Simulation summary

1. orthorhombic ZrZnAs2 [Pmmn]: r2SCAN meta-GGA net magnetic moment μ 0.0 μ_B/atom
2. rhombohedral La2NiGeO6 [R-3]: r2SCAN+U net magnetic moment μ 0.0 μ_B/atom
3. tetragonal KGaO2 (potassium metagallate) [I-42d]: r2SCAN+rVV10 density ρ 3.95 g/cc, E_hull (compound itself excluded from the hull) -123 meV atom⁻¹, energy of cohesion 4.50 eV/atom; vs experimental value: KGaO2 (Pbca): density = 3.78 g/cm³
4. hexagonal Hf12TlPbGe4C6 [P-6]: r2SCAN meta-GGA G 99 GPa, elastic modulus (E) 245 GPa
5. cubic Sc2RuAl [Fm-3m]: r2SCAN meta-GGA enthalpy of formation -0.6 eV/atom
6. ilmenite TiSnO3: G₀W₀@r2SCAN calculated Eg,dir − Eg (G0W0, no excitonic effects) 0.44 eV
7. triclinic La12BiMg3Al5Se27 [P1]: r2SCAN meta-GGA bulk modulus B 49 GPa
8. monoclinic LuP2O2N3 [P21/c]: r2SCAN meta-GGA enthalpy of formation -1.8 eV/atom
9. monoclinic Bi5InO6(NO3)4F2 (001) [P2]: r2SCAN+rVV10 ionisation energy I at the semilocal level 8.42 eV, semi-local DFT electron affinity (EA) 5.49 eV
10. Pt2Sb3Te [P21]: r2SCAN+rVV10 enthalpy of formation -0.5 eV/atom
11. triclinic GeAs2O7 [P-1]: G₀W₀@r2SCAN (with r2SCAN's spin-orbit coupling added) calculated minimum direct band gap (G0W0+SOC) 5.95 eV, calculated energy difference between the lowest direct and fundamental quasiparticle gaps (G₀W₀ including spin–orbit coupling) 0.00 eV
12. monoclinic Sc5Th2Zr3C3N7 [Cm]: r2SCAN meta-GGA cell volume per atom 13 A^3/atom
13. monoclinic La2MnHfO6 [P21/c]: r2SCAN+U cell volume per atom 14 A^3/atom
14. orthorhombic CsCa3O [Cmcm]: r2SCAN meta-GGA (remark: the magnetic order is undecided) net magnetic moment μ 0.0 μ_B/atom
15. Cs3Ca2F7 [P4/mmm]: HSE06 hybrid DFT calculated smallest direct band-gap energy Eg,dir 8.49 eV
16. orthorhombic CuCrO4 (copper(II) chromate) [Imma]: r2SCAN+U+rVV10 G 30 GPa, elastic modulus (E) 79 GPa